DFT results

At the transition-state theory on rev-vdW-DF2//r²SCAN+rVV10 level, the reaction Si2H6(g) → Si2H5* + H* (dissociative adsorption) at neighbouring atoms of two dimers in one row (bare Si and bare Si) on bare silicon (001) wafer surface, 2×1 reconstructed (slab model with a 2.36 nm² lateral cell) (remark: r2SCAN+rVV10 missed its lab check on barriers) shows a lg(k/s⁻¹), adsorbed state → TS, at 800 °C of 10.7 and a lg(k/s⁻¹), adsorbed state → TS, at 1000 °C of 10.8.
According to transition-state theory on rev-vdW-DF2//r²SCAN+rVV10, the reaction Ge2H6(g) → GeH3* + GeH3* (dissociative adsorption) at two neighbouring rebonded atoms at a step's foot (bare Ge and bare Ge) on otherwise H-covered Si(001)-2×1 with rebonded SB steps (4.73 nm² cell) (remark: r2SCAN+rVV10 missed its lab check on barriers) has a lg(k/s⁻¹), adsorbed state → TS, at 800 °C of 9.7 and a lg(k/s⁻¹), adsorbed state → TS, at 1000 °C of 10.1.